Task: estimate the LAK on r2SCAN geometries result for InAlP₂ (P-4m2) doped with cadmium to 3.4×10²⁰ cm⁻³ (3.12% of the aluminum sites) (ordered alloy, periodic dopants in charge state q = 0, undoped lattice parameters from r2SCAN, w/o SOC) (remark: not checked against measurements).
Answer: number of free holes per dopant 1

Q: What does r²SCAN give for an O atom (bonded to 2 Ga and 1 Zn; 3.43 Å from the defect) at an O vacancy (charge +2; the missing O was bonded to 2 Ga and 1 Zn; nearest metals Ga at 1.8 Å, Zn at 2.3 Å, Ga at 2.4 Å, Ga at 3.1 Å and Ga at 3.1 Å) in amorphous Ga-Zn mixed oxide with a molar Ga-to-Zn ratio of 2:1 (remark: not checked against measurements; a learned potential made the glass; without the cell's charged background, about 0.2 eV higher per unit of positive charge; with the core hole its sign may differ)?
A: The initial-state O 1s binding-energy shift (relative to its element's mean in the defect-free film) is -0.44 eV and the initial-state O 1s binding-energy shift (relative to the same atom without the defect) is 0.10 eV.

Task: estimate the r2SCAN on HSE06 geometries result for substitutional Zn on the B site in BN in F4̄3m, #216 (charge +1, spin 1, about C3v symmetry, nucleus: Zn with 4 N at 1.79 to 1.83 Å, part of the defect, 1.83 Å from the atom with the most spin).
Answer: quadrupole coupling eQVzz/h of ⁶⁷Zn -38.5 MHz and net spin on the atom (in its Voronoi cell) 0.135 electrons

Task: estimate the ωB97M-V/SMD//B3LYP-D4 result for the aqueous cleavage of the Si-N bond of Si(OSi(OH)3)(OH)2-NHSiH3 (a cluster model of nitride with silica on it) by HO2⁻ (keeping its O-O bond) (associative pathway, 3 additional explicit waters, etchant concentration 1 mol/L) (remark: this method missed its lab check; ωB97M-V's Si-N barriers are far below those from measured etch rates).
Answer: gas-phase electronic part of the Gibbs energy barrier at 25 °C 51.4 kJ/mol, continuum solvation part of the Gibbs energy barrier at 25 °C -1.7 kJ/mol, zero-point part of the Gibbs energy barrier at 25 °C -10.7 kJ/mol, thermal enthalpy part of the Gibbs energy barrier at 25 °C -1.0 kJ/mol and entropic (-TΔS) part of the Gibbs energy barrier at 25 °C 3.4 kJ/mol

Q: What does HSE give for La on Zr's site next to La on Zr's site in HfZrO4 in Pc (polar orthorhombic phase, Hf and Zr in alternate (001) planes, charge -1, spin 1/2, about C1 symmetry, nucleus: O with 1 O at 2.06 Å, 1 Hf at 2.08 Å, 1 Zr at 2.12 Å and 1 La at 2.30 Å, with the most spin) (remark: this charge is never the stable one)?
A: The isotropic ¹⁷O hyperfine coupling a is -61.8 MHz, the axial ¹⁷O hyperfine coupling b (A∥ = a + 2b) is -86.2 MHz, the quadrupole coupling eQVzz/h of ¹⁷O is -8.78 MHz, the field-gradient asymmetry η is 0.42, the net spin on the atom (in its Voronoi cell) is 0.521 electrons and the net s spin on the atom (in its PAW sphere) is 0.011 electrons.

Task: estimate the r²SCAN result for Si on C's site next to Si on C's site in 4H-SiC in P63mc (4H polytype, charge 0, Cs symmetry, local vibrational mode: the highest of 5, in a phonon gap) (remark: its lab check passed, but had no case like this).
Answer: isotope shift of the harmonic wavenumber (³⁰Si in place of ²⁸Si at the defect's Si) -4.0 cm-1

Q: What does PBEsol on r2SCAN geometries give for the Si knock-on in SiO₂ (low-quartz structure, supercell of 180 atoms at 0 K, struck atom bound to 4 O and launched with 35.7 eV along [0.27 -1 0.73 -0.64], 49° from the vector to a bonded atom, O at forward distance 3.3 Å and lateral offset 1.2 Å, one simulation) (remark: not checked against measurements)?
A: The energy stored in the relaxed damage is 5.14 eV.

Q: What does LAK on r2SCAN geometries give for an O atom (bonded to 2 Ga and 1 Zn; 2.66 Å from the defect) at an O vacancy (charge +2; the missing O was bonded to 3 Ga; nearest metals Ga at 2.2 Å, Ga at 2.5 Å, Ga at 2.6 Å, Ga at 3.1 Å and Zn at 3.1 Å) in amorphous Ga-Zn oxide (Ga:Zn = 5:1) (remark: such values missed their lab check; a learned potential made the glass)?
A: The quadrupole coupling C_Q of ¹⁷O is 4.93 MHz.